Calculated properties

Compound	System	Functional	Remark	Result
substitutional palladium on an ruthenium site in a-Ru37Ta37N26	averaged over the different sites	r²SCAN	not checked against measurements; a learned potential made the glass; some hops end in hardly any well; only 2 sites gave a value; sites were chosen for an easy hop of the host's atom	vacancy-mediated migration barrier into an adjacent Ru vacancy 0.79 eV; activation energy of the vacancy hop relative to that of Ru itself (difference in barriers minus vacancy binding) -0.73 eV
substitutional hafnium on an ruthenium site in a-Ru80P20	averaged over the different sites	r²SCAN	not checked against measurements; a learned potential made the glass; other atoms move most in some hops; some hops end in hardly any well; sites were chosen for an easy hop of the host's atom	vacancy-mediated migration barrier into an adjacent Ru vacancy 0.55 eV